Computed values

Task: estimate the HSE06+D3(BJ) result for trigonal Rh3P3I5Cl [#157].
Answer: calculated band gap 0.56 eV